Computed values

r2SCAN+U predicts that orthorhombic Cr1 F5 Sn1 (Immm, No. 71) has an electron occupation of the 2p subshell per fluorine atom of 5.6 and a centroid of the occupied F 2p PDOS (E_VBM = 0) of -4.45 eV. DFT-r2SCAN gives BaIr2Al3 (Cmcm) a bulk elastic modulus of 111 GPa. r2SCAN shifted to the HSE06 gap gives CaSiN2 (P21/c) a direct-transition absorption onset at α = 1 × 10⁴ cm⁻¹ of 5.38 eV, a theoretical energy difference ΔE (absorption onset minus band gap) of 0.31 eV, a direct-transition absorption onset at α = 10 × 10⁴ cm⁻¹ of 5.68 eV, a linear absorption coefficient (direct transitions, 589 nm) of 0.00 per μm and an ideal PCE at 0.5 μm absorber thickness (direct transitions only) of 0.0 %. DFT-r2SCAN gives orthorhombic Hf2 Ir5 Si3 (Cmc21, No. 36) a Hf 5d contribution to N(EF) in states per eV per Hf atom of 0.33, an Ir 5d contribution to N(EF) in states per eV per Ir atom of 0.38 and a Si 3p contribution to N(EF) in states per eV per Si atom of 0.10. DFT-r2SCAN predicts that orthorhombic Mg3 Ni4 P4 (Immm, No. 71) (remark: metallic, and in good metals electrons carry most of the heat) has a B/G ratio of 2.01, a vl of 6.82 km s⁻¹, a shear-wave speed cs of 3.73 km s⁻¹, an average sound velocity of 4.16 km s⁻¹, a Debye temp. of 525 K and a κ_min of 1.4 W/m-K. DFT-r2SCAN gives orthorhombic Cu1 La1 Sn2 (Cmcm, No. 63) an unscreened Drude plasma frequency ħω_p of 3.09 eV, a minimum unscreened plasma energy over polarizations of 2.11 eV, a lowest-energy plasmon of 13.04 eV, a localized surface plasmon resonance quality factor −ε1/ε2 at 633 nm of 0.10, an absorptance averaged over the solar spectrum in the opaque limit of 41 % and a luminous transmittance T_lum for a 10 nm thin film of 24 %. DFT-r2SCAN gives orthorhombic Ca2 Ga2 Ru1 (Immm, No. 71) an unscreened Drude plasma frequency ħω_p of 4.19 eV, a minimum unscreened plasma energy over polarizations of 2.67 eV, a lowest-energy plasmon of 13.47 eV, a localized surface plasmon resonance quality factor −ε1/ε2 at 633 nm of 0.39, an absorptance averaged over the solar spectrum in the opaque limit of 44 % and a luminous transmittance T_lum for a 10 nm thin film of 34 %. DFT-r2SCAN predicts that tetragonal Ac1 In2 Mg6 (P4/mmm, No. 123) has a free-carrier plasma frequency of 4.80 eV, a square root of the mean-square Fermi velocity of 8.07 ×10⁵ m/s, a ρ0 × λ of 18.0 ×10⁻¹⁶ Ω m², a minimum unscreened plasma frequency of 4.67 eV, a maximum plasma frequency of 5.06 eV and a ρλ product along the best axis of 16.1 ×10⁻¹⁶ Ω m².